crystal  functional  energy from the start [eV]
Si: silicon with 1 Cu and 1 Li added, in charge state +1, structure d0e932  r2SCAN meta-GGA  -3.02